- Ta₅Ti₅Si₆ in Amm2, No. 38, neutral antisite titanium on the tantalum sublattice (TiTa) (next to 5 Si, 6 Ta and 4 Ti), 32-atom host supercell: r²SCAN density of states within about 0.4 eV of the Fermi level 0.687 states/eV per atom
- HgLiCsF₆ in P312, No. 149, neutral hydrogen in an interstitial position (Hᵢ), 27-atom host supercell: GGA-PBEsol (remark: doubtful: the cells may differ in a second way, such as a distortion that only some of them made, so their differences needn't come from the stated change) density of states within about 0.4 eV of the Fermi level 0.447 states/eV per atom